Computed values

At the PET-MAD-S 1.6 (machine-learned potential) level, ordered Ta0.75Nb0.25Ru [I4/mmm] shows an E_f of -0.33 eV per atom.
According to DFT-HSE06, delafossite AgScO2 [R-3m] has an E_f of -2.40 eV per atom.
According to DFT-PBEsol, Sn2CdPbTeSe3 [Fmmm] has an E_f of -0.41 eV per atom.
At the optB88-vdW level, PtPd2Tl [P4/mmm] shows an E_f of -0.10 eV per atom.
According to r2SCAN+SOC, Ge3ZnS4 [R-3m] (remark: doubtful: it includes the strain energy of another functional's geometry) has an E_f of -0.27 eV per atom.
At the DFT-PBEsol level, In3Ni2Co [P-3m1] shows an E_f of -0.04 eV per atom.
At the DFT-PBEsol level, PbPdLa [P-6m2] shows an E_f of -0.73 eV per atom.
According to DFT-HSE06, Ga3As2Sb [Immm] has an E_f of 0.00 eV per atom.